DFT results

According to DFT (r2SCAN), a (203)-oriented surface of Au8 Ba3 Pt7 [#65] has a surface energy γ of 1.16 J m⁻². According to DFT (r2SCAN), a (211)-oriented surface of Li4 Mg4 Sr1 [#139] has a surface energy γ of 0.53 J m⁻². At the r2SCAN+rVV10 level, a (201)-oriented surface of As41 Ge1 Os1 Re17 [#8] shows a surface energy γ of 1.31 J m⁻². According to DFT (r2SCAN), a (110)-oriented surface of As2 Mg1 [#98] has a surface energy γ of 0.62 J m⁻². At the DFT (r2SCAN) level, the (10-11) surface of Li3Ta8Ru3Ir5Sn3Ge5 [R3m] (remark: may be polar) shows a surface energy γ of 1.96 J m⁻². At the DFT (PBEsol) level, the (010) surface of Y3Ni2RhSb3 [Imm2] (no spin) shows a surface energy γ of 1.32 J m⁻². At the DFT (r2SCAN) level, a (001)-oriented surface of La1 Na1 O15 Sr3 Ti5 [#121] shows a surface energy γ of 1.17 J m⁻². At the DFT (r2SCAN) level, a (150)-oriented surface of Hf1 O10 Sn4 [#65] shows a surface energy γ of 1.47 J m⁻².